crystal, space group, system, method, remark, result
HfZr5NbN7, R3m, "neutral Hf-on-Zr antisite defect (Hf(Zr)) (site 1 of 5), 42-atom simulation cell", DFT-LDA, -, average DOS within approximately ±0.4 eV of the Fermi level 0.329 states/eV per atom
RhFeNi2O6, R3, -, DFT (PBEsol), -, calculated energy separation between the highest filled and lowest empty states 0.000 eV
ordered In0.6Al0.4P0.8Sb0.2, R3m, "(11-20) face, 6.2 Å thin film", HSE06 hybrid DFT, -, calculated band-gap energy 1.0 eV
Ta4Pt5Zn, P4/mmm, -, r2SCAN meta-GGA, -, average DOS within approximately ±0.4 eV of the Fermi level 0.467 states/eV per atom
Ca2IrRh3, R-3m, "neutral Rh-on-Ir antisite defect (Rh(Ir)), pure-element reservoirs, 24-atom supercell", HSE06 hybrid DFT, doubtful: it includes the strain energy of another functional's geometry, defect formation energy 0.0 eV
orthorhombic CoSe2, Pnnm, "(010) face, 14.3 Å thin film", DFT (PBEsol), -, work function Φ 5.1 eV
marrite (AgPbAsS3), -, "(001) face, 7.3 Å thin film", DFT (PBEsol), -, IP 5.1 eV
LaHS2, P21/m, "(110) face, 10.1 Å thin film", HSEsol, -, IP 4.7 eV
Mg2Cd3HgTe6, P-4m2, "Bi incorporated on the Mg sublattice (Bi(Mg)), 1/8 substitution", PET-OMAD-S (machine-learned potential), -, ΔE_sub 2.2 eV
LuFeNO, P4/mmm, -, DFT (PBEsol), -, formation energy per atom -1.5 eV atom⁻¹
Ni5ZnAl2, Cmmm, "neutral vacancy on the Ni sublattice (V(Ni)) (site 3 of 3), 32-atom simulation cell", r²SCAN+rVV10, -, average DOS within approximately ±0.4 eV of the Fermi level 0.439 states/eV per atom
Ba2FeBiO6, Fm-3m, "(110) face, 5.8 Å thin film", MACE-MPA-0 (machine-learned potential), not the ground state, surface energy γ 1.0 J/m^2
La3CoBi, I4/mcm, "(100) face, 7.4 Å thin film", HSE06 hybrid DFT, doubtful: it includes the strain energy of another functional's geometry, surface energy γ 0.7 J/m^2
Mo2W2Pd7Pt, Pmm2, -, PET-OMat-S (machine-learned potential), -, cell volume per atom 15 Å³ per atom
Pt4CuAl3, Fmmm, "(100) face, 9.9 Å thin film", DFT-LDA, doubtful, average DOS within approximately ±0.2 eV of the Fermi level 0.383 states/eV per atom
Nb2CoPtGe2, Pmc21, -, SevenNet-l3i5 (machine-learned potential), -, transverse acoustic velocity vT in polycrystalline form 2.430 km s⁻¹; Debye temperature from elastic constants 327.9 K